{"formula": "Al3CuLa2", "sg": "Fmmm, no. 69", "xc": "r2SCAN", "unscreened plasma energy of free electrons [eV]": 2.92, "lowest plasmon [eV]": 12.50, "sunlight absorbed by an opaque piece [%]": 47, "daylight through a 10 nm film [%]": 29, "width of hyperbolic range [eV]": 0.00, "mean interband ε2 from 800 to 2500 nm": 27}